Calculated properties

crystal; symmetry; system; method; result; measured
O12 S3 Sn2; R3̄; -2% biaxial strain parallel to (0001); rev-vdW-DF2; "unit-cell parameter a 8.343 Å; length of lattice vector c 24.36 Å; D_calc 3.566 g/cm^3; average nearest-neighbor distance 1.572 Å; minimum distance from S to its nearest neighbors 1.455 Å; longest S–neighbour distance in the first coordination sphere 1.529 Å"; -
Co1 K1 O2; Cmme; -; GGA-PBEsol; "unit-cell parameter a 5.304 Å; lattice constant b 5.306 Å; length of lattice vector c 7.888 Å; D_calc 3.891 g/cm^3; average nearest-neighbor distance 2.036 Å; minimum distance from Co to its nearest neighbors 1.738 Å"; Co1 K1 O2 (tetragonal, P4/nmm): density 3.65 g/cm³ (powder, directly measured, not X-ray density)
Al1 Ga3 N4; P3m1; +2% biaxial strain parallel to (0001); GGA-PBEsol; "unit-cell parameter a 3.228 Å; length of lattice vector c 10.18 Å; D_calc 5.282 g/cm^3; average nearest-neighbor distance 1.944 Å; minimum distance from Ga to its nearest neighbors 1.961 Å; longest Ga–neighbour distance in the first coordination sphere 1.964 Å"; -
potassium chromium disulfide; R3̄m; -; GGA-PBEsol; "unit-cell parameter a 3.609 Å; length of lattice vector c 20.88 Å; D_calc 3.283 g/cm^3; average nearest-neighbor distance 2.580 Å"; a = 3.602 Å
Ag2Tl2AsCl; Pmn21; +2% uniaxial strain along [001]; GGA-PBE; "unit-cell parameter a 4.466 Å; lattice constant b 9.213 Å; length of lattice vector c 8.457 Å; D_calc 7.014 g/cm^3; average nearest-neighbor distance 2.698 Å; minimum distance from Ag to its nearest neighbors 2.437 Å"; -
Ga2 In1 Mn3 Ni6; P3̄m1; -2.4% biaxial strain parallel to (0001); GGA-PBE; "unit-cell parameter a 4.054 Å; length of lattice vector c 10.50 Å; D_calc 8.571 g/cm^3; average nearest-neighbor distance 2.475 Å; minimum distance from Mn to its nearest neighbors 2.443 Å; longest Mn–neighbour distance in the first coordination sphere 2.970 Å"; -
Al1 Ga3 In1 N5; Cm; -; GGA-PBE; "unit-cell parameter a 10.84 Å; lattice constant b 3.256 Å; length of lattice vector c 8.006 Å; D_calc 5.690 g/cm^3; average nearest-neighbor distance 1.958 Å"; -
Be1 Mg1; P6̄m2; at 8 GPa; DFT-LDA; "unit-cell parameter a 2.727 Å; length of lattice vector c 4.069 Å; D_calc 2.111 g/cm^3; average nearest-neighbor distance 2.573 Å; mean distance between the magnesium site and the 12 closest atoms 2.650 Å"; -